First-principles data

Within rev-vdW-DF2, CH3CH2OH adsorbed on the Mo(110) surface precovered with 10.7 × 10^14 CO/cm² (slab area 1.12 × 10⁻¹⁴ cm² per cell) (remark: this method missed its lab check on clean surfaces) is found to have an adsorption energy, with more negative values meaning stronger binding of -0.50 eV and a change in adsorbate binding energy from the clean surface (positive = weakened, negative = strengthened) of 0.43 eV.

Cu(dmap)2 adsorbed on Al-terminated θ-CuAl2(001) precovered with 16.4 H per nm² (1.83 nm² cell, dmap: 1-dimethylamino-2-propoxide) was studied in optB88-vdW//rev-vdW-DF2 (remark: the same calculation in rev-vdW-DF2 missed its lab check on clean surfaces; the surface itself rearranges; a bond is so stretched that an adsorbate may be little more than its pieces; the layer rearranges into a higher form than its reference, and a lower one may exist; an adsorbed state may be short-lived; it may split as it lands; may include a further rebuilding of the surface), where its adsorption energy, with more negative values meaning stronger binding equals -3.70 eV and its change in adsorbate binding energy from the clean surface (positive = weakened, negative = strengthened) equals 1.32 eV.